First-principles data

Pd3Bi (Pmma), r2SCAN structure, axes c < b < a; HSE06 + Boltzmann transport with a constant mean free path (remark: the same calculation in r2SCAN missed its lab check); apparent carrier density from the size of the mean Hall coefficient at 295 K: 13.9 ×10²² cm⁻³; Hall mobility at 295 K per nm of mean free path: 0.238 cm²/(V s)
a-Si3N4 slab terminated by NH2 (4.3 nm⁻²) and NH (4.3 nm⁻²), reaction MoOF4 → MoOF3* + F*, 1.16 nm² supercell; optB88-vdW//r2SCAN+rVV10 (remark: not checked against measurements; its edge-sharing tetrahedra may be unusually reactive; one patch of a glass that a learned potential made; other bonds change too; the slab has a lower form); reaction energy (from the separated reactants to the adsorbed products): -2.04 eV
reaction Al(dmap)I* → AlI* + dmap* on Al-terminated θ-CuAl2(001), dmap: 1-dimethylamino-2-propoxide; harmonic transition-state theory on RPBE//rev-vdW-DF2 (remark: DFT didn't follow the whole path); log10 of the forward rate constant in s⁻¹ (200 °C): -2.6; log10 of the forward rate constant in s⁻¹ (300 °C): 0.1; log10 of the forward rate constant in s⁻¹ (400 °C): 2.0; log10 of the backward rate constant in s⁻¹ (300 °C, per site at unit coverages): 3.9
cubic In2O3, Cr incorporated on the In sublattice (Cr_In), at the In site with 6 O neighbors (average distance 2.18 Å), spin moment 2 μB in the +1 charge state and 3 μB in the 0 charge state, with the +1 charge state in a metastable structure; r2SCAN meta-GGA (remark: the host also self-traps holes; from an extrapolated curve; such barriers missed their lab check, and real ones can be far lower); classical capture barrier from the configuration-coordinate curves (hole capture at charge 0): 0.00 eV; Marcus capture barrier (hole capture at charge 0): 0.00 eV